Calculated properties

Sc4O5 (I4/m), spin-orbit: if heavy; r2SCAN with the coupling to phonons; r2SCAN electronic specific heat coefficient γ, including any spin-orbit correction 10.30 mJ/(mol K²)
Tl2Te2O7 (Imma); r²SCAN; ρ_calc 7.98 g/cm^3; formation energy with respect to competing phases 101 meV/atom; cohesive energy (E_coh) 3.50 eV per atom